Simulation summary

Task: estimate the DFT-PBE result for Ca2Ni3Os3B4 in Imm2.
Answer: heat of formation -0.2 eV/atom

Q: What does DFT-r2SCAN give for TiNiP in P63/mmc (no spin)?
A: The heat of formation is -1.0 eV/atom.